DFT results

optB88-vdW//r²SCAN+rVV10 gives the reaction MoCl5 → MoCl4* + Cl* at a full inhibitor layer of acetone (bound by acetone → C3H5O* + ½ H2; 4.7 per nm²), less one molecule per cell, on W (110), bare (1.48 nm² of surface per supercell) (remark: not checked against measurements; the inhibitors move aside, over an unknown barrier) a transition-state energy relative to the separated reactants of -2.28 eV, an activation barrier relative to the adsorbed state of 0.47 eV, an inhibitor-induced shift in transition-state energy (inhibited minus uninhibited surface, each at its best site) of 3.71 eV and a reaction energy before product desorption, relative to the separated reactants of -2.34 eV. HSE06-D3(BJ)//r²SCAN+rVV10 gives the reaction O-H* + Hf(NMe2)4 → O-Hf(NMe2)3* + HNMe2 (Hf(NMe2)4 = tetrakis(dimethylamido)hafnium) at a full inhibitor layer of 1-octanethiol (bound by OctSH + OH* → C8H17S* + H2O; 4.2 per nm²) on a-HfO₂ slab with 6.7 surface OH per nm² (1.19 nm² of surface per supercell) (remark: not checked against measurements; from a constrained structure, not a true saddle; one patch of a glass that a learned potential made) a transition-state energy relative to the separated reactants of 4.21 eV, an activation barrier relative to the adsorbed state of 4.85 eV and an inhibitor-induced shift in transition-state energy (inhibited minus uninhibited surface, each at its best site) of 6.26 eV. rev-vdW-DF2//r²SCAN+rVV10 predicts that the reaction [C6H6N]* + TiBr4 → Br* + [C6H6N]TiBr3 at a full inhibitor layer of aniline (bound by aniline → C6H6N* + ½ H2; 5.4 per nm²), less one molecule per cell, on Cu (111), bare (1.48 nm² of surface per supercell) (remark: not checked against measurements; a lower path may exist; from a constrained structure, not a true saddle; the top may be a constrained point on the way into the layer) has a transition-state energy relative to the separated reactants of 1.19 eV and an activation barrier relative to the adsorbed state of 1.59 eV. RPBE//r²SCAN+rVV10 predicts that the reaction MoOCl4 → MoCl4* + O* (in which further bonds part too) on F-terminated TiN(111) (a full F monolayer on the sites of the next N layer) (0.93 nm² of surface per supercell) (remark: r2SCAN+rVV10 missed its lab check on barriers; a structure isn't fully relaxed; its electronic state is in doubt; other bonds change too; the path was followed in a higher electronic state; the saddle may be that of another motion) has a transition-state energy relative to the separated reactants of 1.02 eV and a maximum barrier from a local minimum on the reaction path of 1.83 eV. r²SCAN+rVV10 predicts that the reaction O-H* + Hf(NMe2)4 → O-Hf(NMe2)3* + HNMe2 (Hf(NMe2)4 = tetrakis(dimethylamido)hafnium) at a full inhibitor layer of aniline (bound by aniline → C6H6N* + H*; 1.4 per nm²) on dehydrated amorphous SiO₂ with 1.4 free OH groups per nm² and strained, exposed Si atoms (1.45 nm² of surface per supercell) (remark: not checked against measurements; from a constrained structure, not a true saddle; one patch of a glass that a learned potential made; the slab has a lower form) has a transition-state energy relative to the separated reactants of -1.17 eV and an activation barrier relative to the adsorbed state of 0.72 eV. r²SCAN+rVV10 gives the reaction N-H* + HfCl4 → N-HfCl3* + HCl at a full inhibitor layer of phenol (bound by phenol → C6H5O* + H*; 1.7 per nm²) on amorphous Si₃N₄ film surface with NH₂ and NH site densities of 4.3 and 4.3 nm⁻², respectively (1.16 nm² of surface per supercell) (remark: not checked against measurements; its edge-sharing tetrahedra may be unusually reactive; one patch of a glass that a learned potential made; the slab has a lower form) a transition-state energy relative to the separated reactants of -1.31 eV, an activation barrier relative to the adsorbed state of 0.65 eV, an inhibitor-induced shift in transition-state energy (inhibited minus uninhibited surface, each at its best site) of -0.03 eV, a reaction energy before product desorption, relative to the separated reactants of -2.01 eV and a reaction energy including product desorption, relative to the separated reactants of -0.93 eV. optB88-vdW//r²SCAN+rVV10 predicts that the reaction RuO4 → RuO3* + O* at a full inhibitor layer of 1-hexyne (bound by BuCCH → C6H9* + ½ H2; 6.3 per nm²), less one molecule per cell, on Ru (0001), bare (1.57 nm² of surface per supercell) (remark: not checked against measurements; a structure isn't fully relaxed; from a constrained structure, not a true saddle; the inhibitors move aside, over an unknown barrier; the top may be a constrained point on the way into the layer) has a transition-state energy relative to the separated reactants of -0.53 eV and an inhibitor-induced shift in transition-state energy (inhibited minus uninhibited surface, each at its best site) of 4.03 eV. rev-vdW-DF2//r²SCAN+rVV10 predicts that the reaction Si(NCO)4 → Si(NCO)3* + NCO* at a full inhibitor layer of aniline (bound by aniline → C6H6N* + ½ H2; 2.6 per nm²), less one molecule per cell, on Mo (110), bare (1.54 nm² of surface per supercell) (remark: not checked against measurements) has a transition-state energy relative to the separated reactants of -2.76 eV, an inhibitor-induced shift in transition-state energy (inhibited minus uninhibited surface, each at its best site) of 0.98 eV and a reaction energy before product desorption, relative to the separated reactants of -2.85 eV. rev-vdW-DF2//r²SCAN+rVV10 predicts that the reaction Si3H8 → SiH(SiH3)2* + H* (with one of the surface's OH pulled off it and onto the Si in the product's settled form, so that the unit has no bond to the surface) on a-Al₂O₃ slab with 7.2 surface OH per nm² (1.11 nm² of surface per supercell) (remark: r2SCAN+rVV10 missed its lab check on barriers; a higher saddle may lie on the way; one patch of a glass that a learned potential made; the slab has a lower form) has a transition-state energy relative to the separated reactants of 0.71 eV. r²SCAN+rVV10 gives the reaction [C6H6N]* + MoCl5 → Cl* + [C6H6N]MoCl4 at a full inhibitor layer of aniline (bound by aniline + OH* → C6H6N* + H2O; 3.3 per nm²), less one molecule per cell, on hydroxylated hexagonal La2O3(0001), with 10.0 OH per nm² (1.20 nm² cell) (remark: not checked against measurements; the slab has a lower form; the surface has many forms, and lower ones may exist) a transition-state energy relative to the separated reactants of -1.29 eV and a reaction energy including product desorption, relative to the separated reactants of -1.39 eV. HSE06-D3(BJ)//r²SCAN+rVV10 predicts that the reaction O-[C5H13O2Si]* + HfCl4 → O-HfCl3* + [C5H13O2Si]Cl at a full inhibitor layer of trimethoxy(propyl)silane (bound by Si(nPr)(OMe)3 + H* → SiC5H13O2* + CH4O; 2.0 per nm²), less one molecule per cell, on amorphous WO₃ with 4.1 OH/nm² (model of the native oxide on W) (1.46 nm² of surface per supercell) (remark: not checked against measurements; a higher saddle may lie on the way; an unconfirmed saddle; one patch of a glass that a learned potential made) has a transition-state energy relative to the separated reactants of 0.83 eV and an activation barrier relative to the adsorbed state of 2.45 eV. r²SCAN+rVV10 gives the reaction MoO2Cl2 → MoO2Cl* + Cl* at a full inhibitor layer of butylphosphonic acid (bound by BuPO3H2 → PC4H10O3* + H*; 2.8 per nm²) on wurtzite-type CoO(0001) surface with a bridging OH coverage of 5.7 nm⁻² (model of the native oxide of Co) (1.40 nm² of surface per supercell) (remark: not checked against measurements) a transition-state energy relative to the separated reactants of -0.01 eV, an activation barrier relative to the adsorbed state of 1.13 eV, an inhibitor-induced shift in transition-state energy (inhibited minus uninhibited surface, each at its best site) of 2.47 eV and a reaction energy before product desorption, relative to the separated reactants of -0.83 eV.